Computed values

Calculations on a Zn atom (with a share of the trapped electrons; neighbours O at 1.90 and 1.94 Å; nearest metal Ga at 2.42 Å; 1.59 Å from the defect) at an O vacancy (charge 0; the missing O was bonded to 1 Ga and 3 Zn; nearest metals Zn at 1.6 Å, Ga at 1.6 Å, Zn at 2.4 Å, Zn at 2.4 Å and Ga at 3.2 Å) in amorphous Ga-Zn oxide (Ga:Zn = 1:5) with HSE06 ΔSCF on r2SCAN geometries (remark: not checked against measurements; a learned potential made the glass) yield a core-electron binding energy shift ΔCEBE of Zn 2p from the Zn mean in the defect-free film of 0.36 eV.